When F_i in amorphous InGaZnO4 generated with a cooling rate of 3 K/ps (mean over 3 sites with 1 Ga + 2 Zn around the defect's anion, Fermi level at the conduction band minimum, against ½F2) is calculated with HSE06 (remark: a learned potential made the glass; not checked against measurements), the E^f (q = -1) is -2.88 eV.
We ran RPBE//rev-vdW-DF2 on CH3C(CH)O on the (321) surface of molybdenum (remark: the same calculation in rev-vdW-DF2 missed its lab check) and found that its formation energy taking CH4(g), H2O(g) and H2(g) as reference states is 2.38 eV.